[r²SCAN] KN2Pu [R-3m, rhombohedral]: energy of formation = -0.92 eV/atom
[r2SCAN+U] TlAg2CuF6 [P-1]: sizes of spin moments (with spin-orbit coupling, Cu) = 0.78 μB
[r²SCAN] Tl2Ni3PtSe6 [P-3m1]: mean Bader charge (Tl) = 0.50 e, mean Bader charge (Ni) = 0.35 e, mean Bader charge (Pt) = 0.17 e, mean Bader charge (Se) = -0.37 e
[r²SCAN] TiP-type PZr: interband ε2 (0.5 eV) = 47, interband ε2 (0.75 eV) = 39, interband ε2 (1 eV) = 33, interband ε2 (1.25 eV) = 30, interband ε2 (1.5 eV) = 25, interband ε2 (2 eV) = 19
[r2SCAN+rVV10] Cl8K2Se [C2/m, monoclinic]: mean electron mass = 0.73 m_e
[r²SCAN] Na4P2S6 [C2/m, monoclinic]: mean electron mass = 0.70 m_e
[r2SCAN+U] Na2NiV2O4F6·2H2O [P21/c, monoclinic]: other spins edge below the valence band top = 0.13 eV, other spins edge above the conduction band bottom = 0.05 eV
[r2SCAN+rVV10] AgS3Sb [R-3, rhombohedral], 121Sb Mössbauer spectrum: isomer shift against InSb (Sb) = 1.95 mm/s, quadrupole coupling (Sb) = 0.12 mm/s, field gradient Vzz (Sb) = -0.26 ×10²¹ V/m², field gradient's asymmetry (Sb) = 0.00